Calculated properties

1. calcium nitride (Ca3N) (space group R-3c): DFT-r2SCAN net moment 0.0 μB per atom
2. intermetallic Mg4RhPd (space group P4/nbm): DFT-r2SCAN bulk modulus 65 GPa
3. nickel niobium oxide (Ni4Nb2O9) (space group Pnna): r2SCAN+U bulk modulus 185 GPa
4. SrLa2Se2S2 (space group Pnma): DFT-HSE06 volume 29 Å³ per atom
5. TlSe-type thallium indium diselenide: r2SCAN+rVV10 density 7.11 g/cm³, energy above competing phases -41 meV/atom, cohesive energy 3.27 eV/atom [experiment: density 7.18 g/cm³ (tetragonal, single crystal, 293 K)]
6. intermetallic Zr4Mo (space group P-1): DFT-r2SCAN volume 21 Å³ per atom
7. Sn3SbAs2 (space group I4/mmm): r2SCAN+rVV10 energy of formation 0.0 eV per atom
8. KAsP2O7 (space group C2): DFT-r2SCAN energy of formation -2.1 eV per atom
9. intermetallic Ag2ZnIn7 (space group I4/mmm), (111) face: DFT-r2SCAN surface energy 0.5 J/m²
10. GaAl4 (space group I4/m): DFT-r2SCAN root-mean-square Fermi velocity 14.86 10⁵ m/s, plasma frequency along a 11.41 eV, plasma frequency along b 11.41 eV, plasma frequency along c 11.51 eV
11. Tl2CdGeTe4 (space group I-42m): DFT-r2SCAN shear modulus 11 GPa, Young's modulus 29 GPa
12. MgSc2S3 (space group Immm): r2SCAN+rVV10 least plasma energy over polarisations 2.77 eV, ratio of the second-greatest to the greatest of the three principal plasma energies 0.92, share of sunlight that a flat surface absorbs 47 %, transmittance of daylight through a film 10 nm thick 80 %, plasmonic quality −ε1/ε2 at 633 nm 1.08, reflectance at 633 nm 56 %
13. calcium magnesium aluminum carbide (Ca4MgAl10C10) (space group P-3m1): DFT-r2SCAN bulk modulus 134 GPa
14. TlNbI3Br3 (space group R3): vdW-DF-cx density 5.22 g/cm³, energy above competing phases 26 meV/atom
15. Mg2CoRhO6 (space group R3): DFT-r2SCAN density 5.29 g/cm³, energy above competing phases 103 meV/atom, cohesive energy 4.79 eV/atom, states at Fermi level 0.43 per eV per atom
16. KVCl6 (space group R-3): r2SCAN+rVV10 energy of formation -1.5 eV per atom
17. MgTc(BO3)2 (space group R-3): r2SCANh volume 9 Å³ per atom
18. magnesium manganese palladium telluride (Mg2MnPd3Te3) (space group Imm2), double counting: fixed, bands: r2scan, kelvin: 600: r2SCAN+DMFT at 600 K with a fixed double counting, paramagnetic, with an assumed rate for phonons (remark: with mostly assumed scattering) resistivity at 600 K by DMFT 4237 μΩ cm, Seebeck coefficient at 600 K by DMFT 34 μV/K
19. rhodium telluride (RhTe3) (space group P2_1/c), gap: HSE06, wavelength: 365, period: 100, width: 30, height: 150: Meep, on r2SCAN+rVV10 with the gap of HSE06 wire-grid extinction ratio at 365 nm 38.8 dB, wire-grid transmittance at 365 nm 65 %
20. intermetallic U4WMo (space group P6/mmm), (0001) face: DFT (LDA) work function 4.2 eV
21. K3NaMo2O8 (space group P-3m1): r2SCAN+rVV10 density 3.32 g/cm³, energy above competing phases 5 meV/atom, cohesive energy 5.05 eV/atom
22. vanadium tungsten oxide (VW6O12) (space group R-3): DFT-r2SCAN density 9.13 g/cm³, energy above competing phases 45 meV/atom, cohesive energy 6.61 eV/atom
23. Be2Sn2As3P (space group C2): DFT-HSE06 theoretical band gap 1.4 eV
24. tungsten molybdenum selenide (WMoSe4) (space group P-6m2): HSE06+D3 energy of formation -0.7 eV per atom
25. LaAlF6 (space group R-3m): TASK theoretical excess of the least direct gap over the band gap in TASK 0.05 eV
26. Zr10Rh9CuSn2Bi8 (space group P-4), temperature: 300: Boltzmann equation in PET-MAD, on a structure that the potential relaxed and DFT didn't share of the heat-carrying phonons' scattering that is by four-phonon collisions at 300 K by the Boltzmann equation in a learned potential 3.9 %, free path beyond which half of the heat is carried at 300 K by the Boltzmann equation in a learned potential 77.4 nm, lattice thermal conductivity along a at 300 K by the Boltzmann equation in a learned potential 6.11 W/(m K), lattice thermal conductivity along b at 300 K by the Boltzmann equation in a learned potential 6.11 W/(m K), lattice thermal conductivity along c at 300 K by the Boltzmann equation in a learned potential 6.80 W/(m K)
27. strontium titanium tin oxide (SrTi2SnO6) (space group I4mm), (100) face: DFT-r2SCAN (remark: perhaps lowered by a distortion) surface energy 1.1 J/m²
28. Tl2PbScIn3S8 (space group C2/m): DFT-r2SCAN volume 25 Å³ per atom
29. intermetallic SrLaMn2Sn2 (space group P4mm): DFT-r2SCAN theoretical band gap 0.0 eV
30. intermetallic Nb2IrAl3 (space group P6_3/mmc), (21-30) face: DFT-PBEsol surface energy 2.2 J/m²
31. calcium cadmium silicide (CaCdSi) (space group F-43m), (110) face: r2SCAN+rVV10 surface energy 0.8 J/m²
32. Zn2AsI (space group Pna2_1), (110) face: DFT-r2SCAN ionization potential 5.6 eV